DFT results

| formula | symmetry | method | remark | formation energy per atom [eV/atom] |
|---|---|---|---|---|
| rhombohedral CdSSn4Te4 | R3m | PBE+SOC | doubtful: it includes the strain energy of another functional's geometry | -0.3 |
| HgMnTe2 | R3m | DFT (PBEsol) | not the ground state; doubtful: it includes the strain energy of another functional's geometry | 0.0 |
| Ti4Mo2BN | P-3m1 | DFT (PBE) | - | -0.4 |
| monoclinic AlGa2InO6 | Cm | DFT (PBE) | - | -2.0 |